DFT results

With r²SCAN on r²SCAN+rVV10 geometries, we obtain for a surface Ru atom (bonded to 9 Ru, and to Cl and Mo of the adsorbate; 0.1 Å above the adsorbate-free surface's top heavy atom) beside the adsorbed product of the step MoOCl4 → MoOCl3* + Cl* on bare Ru(0001) (coverage 0.99 per nm²) (remark: the product may have lower forms) a ground-state QTAIM charge of Ru of 0.05 e and a final-state partial charge on Ru from Bader analysis, including the charge of the core hole of -0.23 e.